Calculated properties

When polar orthorhombic HfO2 (space group Pca2_1) with 6.25% of the cations replaced by Mg and 12.5% by Ta (unstressed, disorder represented by a single Hf26Ta4Mg2O64 quasirandom cell) is calculated with r²SCAN+rVV10 (remark: not checked against measurements), the mean optical permittivity is 4.78.

When an In atom (bonded to 6 O; 3.81 Å from the defect) at interstitial H (charge -1; as a hydroxyl; nearest metals Zn at 2.3 Å, Ga at 2.5 Å, In at 2.5 Å, Zn at 2.7 Å and Ga at 2.8 Å) in amorphous In-Ga-Zn-O (In:Ga:Zn = 4:1:1) is calculated with LAK on r²SCAN geometries (remark: such values missed their lab check, which had only other elements; a learned potential made the glass; it may ionize in a larger cell; metals trap two of the electrons, and in HSE06 such forms are almost never as stable as charge +1), the quadrupole coupling C_Q of ¹¹⁵In is -173 MHz.

When the etch step (*Ge)GeHCl2 + HF(g) → *GeH + GeHCl2F(g) (HF breaking the last Ge-Ge back bond) on Ge(111), with one H on each top Ge atom (1.25 nm² cell) is calculated with transition-state theory on HSE06-D3(BJ)//r²SCAN+rVV10 (remark: r2SCAN+rVV10 missed its lab check on barriers), the log10 of the rate of crossing the barrier in s⁻¹ (from the gas at 1 Torr, per free site, 25 °C) is -28.9, the log10 of the rate of crossing the barrier in s⁻¹ (from the gas at 1 Torr, per free site, 250 °C) is -15.3, the log10 of the rate of crossing the barrier in s⁻¹ (from the gas at 1 Torr, per free site, 600 °C) is -8.0, the log10 of the rate constant of crossing the barrier in s⁻¹ (from the adsorbed state, 25 °C) is -23.5 and the log10 of the rate constant of crossing the barrier in s⁻¹ (from the adsorbed state, 250 °C) is -8.5.

When the reaction Hf* + TaCl5(g) → [1 Ta in Hf's place, with 1 Cl adsorbed]* + HfCl4(g) at a top Hf atom (originally bonded to 5 O) on pristine amorphous HfO2 surface (1.19 nm² slab cell) is calculated with rev-vdW-DF2//r²SCAN+rVV10 (remark: not checked against measurements; one patch of a glass that a learned potential made), the reaction energy of the conversion is -1.06 eV.

We ran RPBE on rescaled rev-vdW-DF2 geometries on the (100) face of copper with one hafnium atom incorporated substitutionally in its first atomic layer (remark: the same calculation in rev-vdW-DF2 missed its lab check on pure metals) and found that its substitution energy (Hf taken from solid Hf, Cu returned to solid Cu) is 0.57 eV and its segregation energy (from the like site 5.4 Å deep, negative if this site is favored) is 0.42 eV.

When chlorine substituting for oxygen in cubic Y2O3 [#206] (charge-state-specific ground-state geometry) is calculated with hybrid DFT (HSE06) (remark: the supercell may bias an open shell's anisotropy; not checked against measurements), the transition level above the valence band top at a hydrostatic volume change of -1.5% (0/-1) is 5.218 eV, the transition level above the valence band top at a hydrostatic volume change of +1.5% (0/-1) is 5.141 eV, the transition level above the valence band top at -2% biaxial strain in the (001) plane in the most favourable orientation (0/-1) is 5.212 eV, the transition level above the valence band top at +2% biaxial strain in the (001) plane in the most favourable orientation (0/-1) is 5.102 eV, the transition level above the valence band top at -1% strain under uniaxial stress along [110] in the most favourable orientation (0/-1) is 5.185 eV and the transition level above the valence band top at +1% strain under uniaxial stress along [110] in the most favourable orientation (0/-1) is 5.167 eV.

We ran r²SCAN+rVV10 on one Xe atom in hydrogenated amorphous silicon carbonitride (a-SiCN:H, 39 at.% H, Si36N22C28H54 cell) (one cell's bottleneck, ring composition 13 Si, 10 C, 3 N, center 1.63 Å from the nearest unperturbed host atom, shortest guest–host distance 2.60 Å (Xe–H)) (remark: the glass is a bond-switching model) and found that its length of the hop over the barrier is 5.6 Å, its largest net move of an atom of the glass in the hop over the barrier is 0.3 Å, its barrier of that single hop from its shallower side (at coarser settings) is 1.37 eV and its barrier of that single hop from its deeper side (at coarser settings) is 1.70 eV.

We ran RPBE//r²SCAN+rVV10 on the reaction Hf* + 4 F* + 2 HBr(g) → Hf vacancy + HfF2Br2(g) + 2 HF(g) at a top Hf atom (originally bonded to 6 F) on HfOF2 in amorphous form (1.39 nm² slab cell) (remark: r2SCAN+rVV10 missed its lab check on which materials etch; one site of one small amorphous model) and found that its overall reaction energy per atom removed is 1.21 eV.

We ran a mean-field microkinetic model on optB88-vdW//rev-vdW-DF2 (worse than guessing on published processes) on thermal ALD of NiSi on Ni/Si-terminated NiSi(111) from Ni(iPr-amd)2, then Si3H8 (doses: 10 Pa for 2 s then 100 Pa for 10 s, with 5 s purges, iPr-amd: N,N'-diisopropylacetamidinate) (remark: this model missed its lab check; growth from the precursor alone may be false; the precursor already loosens a ligand as it lands; the model has no sink for the precursor's carbon, so any that stays limits growth; no growth of NiSi, with solid SiC favoured; that may be false, as this functional puts deposition too far uphill; not yet steady) and found that its net Ni growth per cycle (100 °C) is 0.0071 atoms/nm² and its net Si growth per cycle (100 °C) is 0.014 atoms/nm².

When W2CoB2 [Immm] is calculated with RPBE (remark: not checked against measurements), the Fermi surface area summed over both spins is 27.5 Å⁻², the mean Fermi velocity is 4.00 ×10⁵ m/s and the density of states at the Fermi level is 0.507 states/(eV atom).

We ran unimolecular rate theory on PBE0-D3(BJ) on gaseous AlF3 (10 Pa in N2 diluent (100 Pa)) (remark: the same calculation in ωB97M-V missed its lab check on main-group rates) and found that its log10 of an upper bound on the total one-step unimolecular decomposition rate in s⁻¹ (100 °C) is -71.5, its log10 of an upper bound on the total one-step unimolecular decomposition rate in s⁻¹ (200 °C) is -53.6, its log10 of an upper bound on the total one-step unimolecular decomposition rate in s⁻¹ (300 °C) is -42.0 and its log10 of an upper bound on the total one-step unimolecular decomposition rate in s⁻¹ (400 °C) is -33.9.

We ran DFT (r2SCAN) on cleavage through a sheet of S on Si sites in the (111) plane of Si [#227] (1.95 S atoms/nm² (1 per 4 primitive surface cells), charge-neutral supercell, cleaved between atomic layers 2.36 Å apart) and found that its rigid separation energy (at a rigid opening of 2.2 Å) is 2.916 J/m² and its rigid separation energy (rigidly separated, far apart) is 3.036 J/m².

We ran LDA on rescaled PBEsol geometries on the (2 2 -1) surface of AlRu [#221] (unreconstructed, vicinal to (110), most stable step-edge termination (PBEsol, mid-range chemical potentials), lowest-coordinated atom 7-fold Al, excess of 0.5 Al atoms per period relative to bulk plus terraces) (remark: not checked against measurements) and found that its surface energy (chemical potentials midway between the pure elements' limits) is 2.57 J/m².

We ran hybrid DFT (HSE06) on Ni interstitial inside the layer of free-standing monolayer 1T-SnS2 (remark: the same atoms are lower as another defect; a hybrid suits the metal reservoir poorly; not checked against measurements) and found that its formation energy when neutral (from fcc Ni) is 1.18 eV.

When an O atom (of a hydroxyl; neighbours Ga at 2.15 Å (which has 6 O), In at 2.26 Å (5 O), In at 2.40 Å (5 O); H at 0.998 Å; 1.0 Å from the defect) at interstitial H (charge -1; as a hydroxyl; nearest metals Ga at 2.4 Å, Zn at 2.6 Å, In at 2.7 Å, Ga at 2.8 Å and In at 2.9 Å) in amorphous In-Ga-Zn-O (In:Ga:Zn = 3:2:1) is calculated with DFT (r2SCAN) (remark: such values missed their lab check; a learned potential made the glass; it may ionize in a larger cell; metals trap two of the electrons, and in HSE06 such forms are almost never as stable as charge +1), the quadrupole coupling C_Q of ¹⁷O is -4.43 MHz and the field-gradient asymmetry η is 0.65.

When the reaction star-C4* → CCC* + C* on Al/Ni-terminated NiAl(110) (star-C4: three bare carbon atoms around a fourth) is calculated with harmonic transition-state theory on r²SCAN+rVV10//rev-vdW-DF2 (remark: the same calculation in rev-vdW-DF2 missed its lab check on barriers), the log10 of the forward rate constant in s⁻¹ (200 °C) is 5.9, the log10 of the forward rate constant in s⁻¹ (300 °C) is 7.2, the log10 of the forward rate constant in s⁻¹ (400 °C) is 8.1 and the log10 of the backward rate constant in s⁻¹ (300 °C, per site at unit coverages) is -6.6.

When Si–O bond cleavage in Si(OSiH3)(OH)2-OSiH3 (a cluster model of SiO2) by HCl in aqueous solution (3 extra explicit H2O, [preassociated etchant] = 1 M, associative mechanism) is calculated with LC-ωPBE-D3(BJ)/SMD//B3LYP-D4 (remark: this method missed its lab check; the change with temperature is unreliable), the log10 of the Eyring rate per bond in s⁻¹ (80 °C, 1 mol/L of preassociated etchant) is -1.7.

When tin-doped HfO2 in the polar Pca2_1 phase, Sn on 25% of cation sites (unstressed, disorder represented by a single Hf24Sn8O64 quasirandom cell) is calculated with DFT-LDA (remark: not checked against measurements), the Hill bulk modulus is 190 GPa and the Hill shear modulus is 108 GPa.

When an O atom (neighbours Zn at 1.93 Å (which has 3 O), In at 2.04 Å (5 O), In at 2.09 Å (5 O); 3.02 Å from the defect) at an O vacancy (charge +1; the missing O was bonded to 1 In and 3 Zn; nearest metals Zn at 1.5 Å, Zn at 2.1 Å, In at 2.5 Å, Zn at 3.5 Å and Ga at 3.6 Å) in amorphous In-Ga-Zn-O (In:Ga:Zn = 2:1:2) is calculated with LAK on r²SCAN geometries (remark: a learned potential made the glass; it may ionize in a larger cell; this form is never the stable one in HSE06), the net s spin on the atom (in its PAW sphere) is 0.003 electrons and the net p spin on the atom (in its PAW sphere) is 0.036 electrons.

We ran PW6B95-D3(BJ)//ωB97X-D3(BJ) on an intermediate in the gas-phase formation of RhH(CO)2 and AlH2Cl from RhCl(CO)2 and AlH3 via ligand exchange (singlet, both breaking and forming bonds present) (remark: not checked against measurements) and found that its enthalpy at 298 K relative to the separated reactants is -240.7 kJ/mol.

We ran B2GP-PLYP-D3(BJ)//ωB97X-D3(BJ) on gas-phase negative ion formation via e⁻ + TiClBr3 → TiBr3⁻ + Cl (remark: not checked against measurements) and found that its thermochemical threshold energy at 0 K is 1.94 eV.

When the elementary step TiI* → Ti* + I* on C49-TiSi2(021) with Si termination (cell axes a < c < b) is calculated with harmonic transition-state theory on r²SCAN+rVV10//rev-vdW-DF2 (remark: the same calculation in rev-vdW-DF2 missed its lab check on barriers; the surface itself rearranges), the log10 of the forward rate constant in s⁻¹ (200 °C) is 3.2, the log10 of the forward rate constant in s⁻¹ (300 °C) is 4.8, the log10 of the forward rate constant in s⁻¹ (400 °C) is 5.9 and the log10 of the backward rate constant in s⁻¹ (300 °C, per site at unit coverages) is 9.2.

When the oxidation of the Si–Si bond in the silicon cluster model Si(SiH3)2(OH)-SiH3 by HO2⁻ in aqueous solution (with 2 extra water molecules treated explicitly, 1 mol L⁻¹ etchant, oxidation via a multistep mechanism) is calculated with ωB97M-V/SMD//B3LYP-D4 (remark: this method missed its lab check; the change with temperature is unreliable), the Gibbs energy barrier at 80 °C (largest rise from the reactants or any minimum reached first) is 28.1 kJ/mol and the log10 of the Eyring rate per bond in s⁻¹ (80 °C, 1 mol/L of etchant) is 8.7.

When an In atom (bonded to 5 O at 2.11 to 2.17 Å) in amorphous In-Ga-Zn-O (In:Ga:Zn = 5:1:3) (defect-free, melt-quenched sample 1) is calculated with LAK on r²SCAN geometries (remark: such values missed their lab check, which had only other elements; a learned potential made the glass), the quadrupole coupling C_Q of ¹¹⁵In is 136 MHz.

When Al on Hf's site paired with one Hf vacancy in AlHf [#63] is calculated with RPBE + transition-state theory with r²SCAN vibrations (remark: the same calculation in r2SCAN missed its lab check on diffusion in compounds; its lowest form is Al vacancy plus 2 × Al on Hf's site; a lower path may exist), the log10 of the defect's own diffusion coefficient in cm²/s at 300 °C (along b) is -19.4.

When a free-standing (110) film of 10 cation layers cut from monoclinic (P21/c) Hf0.5Zr0.5O2 (Hf and Zr in alternate planes, bare) is calculated with r²SCAN+rVV10 (remark: the same calculation in HSE06 missed its lab check; the k-mesh can miss a band edge), the ionisation energy (from the bulk band edge, face with the higher vacuum level) is 6.19 eV and the ionisation energy (from the bulk band edge, face with the lower vacuum level) is 6.11 eV.

When dissociative ionization of gaseous Ge(SH) to Ge + SH⁺ + 2 e⁻ by electron impact is calculated with r²SCAN-D4//ωB97X-D3(BJ) (remark: not checked against measurements; an atom's spin-orbit lowering may be too small), the thermochemical threshold energy at 0 K is 13.81 eV.

We ran PBE0-D3(BJ) on gaseous La(nacnac)3 (nacnac: N,N'-dimethyl-2,4-pentanediiminato) and found that its shortest La-N distance (centre to ligand) is 2.470 Å, its longest La-N distance (centre to ligand) is 2.541 Å, its intrinsic atomic orbital charge on the central La is 1.17 e and its Bader charge on the central La is 2.17 e.

When an O atom (bonded to 4 Zn; 3.76 Å from the defect) at interstitial H (charge -1; as a hydroxyl; nearest metals Zn at 2.5 Å, In at 2.6 Å, In at 2.7 Å, Zn at 2.8 Å and In at 2.8 Å) in a-InZnO (In:Zn = 1:1) is calculated with LAK on r²SCAN geometries (remark: such values missed their lab check; a learned potential made the glass; it may ionize in a larger cell; metals trap two of the electrons, and in HSE06 such forms are almost never as stable as charge +1; includes a lasting rearrangement of the glass), the quadrupole coupling C_Q of ¹⁷O is -0.77 MHz.

When an O atom (of a hydroxyl; neighbours Zn at 2.09 Å (which has 5 O), In at 2.18 Å (6 O), Zn at 2.28 Å (4 O); H at 0.972 Å; 0.97 Å from the defect) at interstitial H (charge -1; as a hydroxyl; nearest metals Zn at 2.6 Å, Zn at 2.7 Å, In at 2.7 Å, Ga at 3.1 Å and Ga at 3.3 Å) in amorphous form of InGaZnO4 is calculated with HSE06 ΔSCF on r²SCAN geometries (remark: a learned potential made the glass; metals trap two of the electrons, and in HSE06 such forms are almost never as stable as charge +1; includes a lasting rearrangement of the glass; without the cell's charged background, about 0.2 eV higher per unit of positive charge), the core-level O 1s binding-energy shift (relative to its element's mean in the defect-free film) is 1.54 eV.

When perovskite SrHfO3 with 1 Sc for Hf and 1 F for O in 8 formula units (lowest arrangement found, stress-free, space group P1, pseudocubic axes a ≤ b ≤ c, single domain at 0 K and fixed strain) is calculated with DFT (PBEsol) (remark: the same calculation in r2SCAN+rVV10 missed its lab check), the lowest principal static permittivity is 25.0, the middle principal static permittivity is 28.5 and the highest principal static permittivity is 29.7.

When ZrO2 in the tetragonal P42/nmc phase with 9.38% scandium and 9.38% vanadium substitution on the cation sublattice (unstressed, disorder represented by a single Zr26Sc3V3O64 quasirandom cell) is calculated with r²SCAN+rVV10, the density is 5.716 g/cm³.